DFT results

CrVO4-type InPO4 in Cmcm, temperature: 300 / Boltzmann equation in PET-MAD, on a structure that the potential relaxed and DFT didn't / average phonon thermal conductivity at 300 K from Boltzmann transport with an ML potential 8.16 W/(m K) / highest principal lattice thermal conductivity at 300 K from the Peierls–Boltzmann equation with a machine-learned force field 10.74 W/(m K) / MLIP-BTE phonon thermal conductivity at 300 K, minimised over all directions 6.39 W/(m K) / max/min LTC anisotropy at 300 K (MLIP-BTE) 1.68 / mean phonon thermal conductivity κph at 300 K for isotopically pure material (Boltzmann transport, machine-learned force field) 8.17 W/(m K) / avg. phonon linewidth/frequency (300 K, BTE, ML potential) 1.9 %